Simulation summary

## Pca2_1 Hf0.5Zr0.5O2 (001) slab in vacuum (2 cation layers), polar axis: c, ordering: alternate Hf/Zr planes, positive face: F⁻ added, negative face: O → F, count on each face: 1 per 26 Å² cell
r2SCAN+rVV10 results
remark: not checked against measurements; it may have no barrier to the lower form; only metastable
diagonal component of the surface stress tensor along the 5.04 Å cell edge (tension positive): 0.11 N/m
tension-positive surface stress at right angles to the cell's 5.04 Å side: -1.11 N/m
magnitude of the surface shear stress along the 5.04 Å cell edge: 0.49 N/m